DFT results

crystal, system, functional, remark, result
"PCl₃ on Si₀.₅Ge₀.₅(100)-(2×1):H, one H on every dimer atom", "molecular adsorption, coverage 0.82 nm⁻²", r²SCAN+rVV10, one random arrangement of the alloy, deformation energy of the surface 0.01 eV; adsorbate distortion energy 0.00 eV; ΔE_int of the deformed adsorbate and slab -0.35 eV; E_c^nl contribution to E_ads -0.25 eV; ΔZPE of adsorption 0.01 eV; largest harmonic wavenumber of the adsorbed species 494 1/cm
"gas-phase electron–OsOCl₄ collision process yielding the OsOCl₃⁺ fragment ion, a neutral Cl atom and 2 free electrons", -, r²SCAN-D4//ωB97X-D3(BJ), not checked against measurements, thermochemical threshold at 0 K 11.37 eV